First-principles data

- thermal ALD of Rh on Rh(111) using Rh(CH₂CHCH₂)(CO)₂ and HCOOH, doses: 10 Pa for 2 s then 100 Pa for 10 s, with 5 s purges: a mean-field microkinetic model on r²SCAN+rVV10//rev-vdW-DF2 (worse than guessing on published processes) (remark: this model missed its lab check; the model has no sink for the precursor's carbon, so any that stays limits growth; the slab's lower magnetic state isn't used; unlimited, CVD-like growth from an endless supply of gas, with solid C favoured) net Rh growth per cycle (300 °C) 6.8 atoms/nm², net Rh growth per cycle (400 °C) 220 atoms/nm²
- Rh(CH₂CHCH₂)(CO)₂/purge/SiH₃CH₃/purge sequence for thermal RhSi ALD on MnP-structured RhSi(011) with Si termination (cell axes b < a < c), doses: 10 Pa for 2 s then 100 Pa for 10 s, with 5 s purges: a mean-field microkinetic model on RPBE//rev-vdW-DF2 (worse than guessing on published processes) (remark: this model missed its lab check; growth from the precursor alone may be false; the model has no sink for the precursor's carbon, so any that stays limits growth; self-limited growth, with solid C favoured) net Rh growth per cycle (200 °C) 0.38 atoms/nm², net Si growth per cycle (200 °C) 0.39 atoms/nm²